First-principles data

r²SCAN gives MgSiAs₂O₈ in Amm2 (-2% uniaxial strain along [010]) an electron effective mass of 0.42 m₀.
revPBE predicts that ZnSiN₂ in R3m has an electron effective mass of 0.23 m₀.